Simulation summary

HfTa2B2 (P4/mbm) by r²SCAN -> net magnetization 0.00 μB/atom
Pt(111)/monoclinic MoO2(10-1) by r²SCAN+rVV10 -> work of separation W_sep 2.02 J/m^2, minimum interfacial distance 2.01 Å, CPD 1.03 eV
CaF2(110)/GdTaO4(010), lattice match 2 by r²SCAN+rVV10 with HSE06 band edges (remark: 4f levels left out) -> valence-band edge of CaF2 above that of GdTaO4 -1.54 eV, conduction-band edge of CaF2 above that of GdTaO4 2.35 eV
Zn2Cr7SbSe2S6(2-1-11) slab (P-31m) by r²SCAN -> specific surface energy 0.56 J/m^2